adsorbate-free Co (0001) facet, surface Co atom (bonded to 9 Co, and to Cl of the adsorbate; 0.1 Å above the adsorbate-free surface's top heavy atom; one of 6 alike) beside reacted MoCl5 (split into Cl4Mo (on Co) and Cl (on Co)), areal coverage of 1.19 per square nanometer; r2SCAN ΔSCF on r2SCAN+rVV10 geometries (remark: its lab check passed, but had no case like this; other products may be lower; about the mean of a spin-split line); core-level Co 2p3/2 binding-energy shift (relative to the substrate's own line): -0.20 eV; initial-state part of the Co 2p3/2 shift (relative to the substrate's own line): -0.18 eV; final-state (screening) part of the Co 2p3/2 shift (relative to the substrate's own line): -0.02 eV